1. HfO2 [Pca21], Sr on Hf's site next to Sr on Hf's site, charge -1, spin 1/2, about C1 symmetry, nucleus: Sr with 8 O at 2.31 to 3.12 Å, part of the defect, 3.35 Å from the atom with the most spin: r²SCAN on HSE06 geometries (remark: the electron may be partly the host's own; the isotropic part lacks core polarization) strontium-87 Fermi-contact hyperfine coupling 0.07 MHz, axial hyperfine constant b(⁸⁷Sr) (with A∥ = a + 2b) -0.05 MHz